Cl<sub>3</sub>Cs<sub>2</sub>I<sub>3</sub>Te in R3m by r2SCAN -> electron effective mass 0.48 electron masses
O<sub>8</sub>SiSn<sub>3</sub> in Immm, +2.25% (001) biaxial strain by revPBE -> electron effective mass 0.20 electron masses